Formula  Symmetry  Case  Method  Remark  Surface energy γ [J m-2]
ZrNi3Ge2  P63/mmc  (10-10) surface, 6.8 Å film  DFT (LDA)  doubtful: it includes the strain energy of another functional's geometry  2.35
(010)-oriented SrBiO2Br surface  P21/m  film thickness 8.5 Å  DFT (LDA)  doubtful: it includes the strain energy of another functional's geometry  0.57